Calculated properties

| Compound | Space group | Case | Functional | Remark | Result |
|---|---|---|---|---|---|
| monoclinic AlBi2ScO6 | P21/c | substitutional Si impurity at the Bi site (Si_Bi), substituted fraction x = 1/8 | r2SCAN+rVV10 | doubtful: differences from other cells or methods may come from unequal k-meshes, smearings or other settings | largest local magnetic moment (spin contribution) 0.171 μ_B |
| triclinic Zn3CdMg2Te6 | P1 | substitutional Cu impurity at the Mg site (Cu_Mg) (site 2 of 2), substituted fraction x = 1/4 | PBEsol+D3(BJ) | - | computed maximum gap around the Fermi energy 1.047 eV; computed gap between the highest occupied and lowest unoccupied levels 0.000 eV |
| SrCaMg8Ge6 | I4/mmm | - | rVV10 | doubtful: it includes the strain energy of another functional's geometry | mixing enthalpy with respect to P4/mmm SrMg4Ge3 and P4/mmm CaMg4Ge3 1.141 meV/atom |
| orthorhombic La2CN3Cl | Cmmm | - | DFT (LDA) | - | computed maximum gap around the Fermi energy 1.723 eV; computed gap between the highest occupied and lowest unoccupied levels 1.723 eV |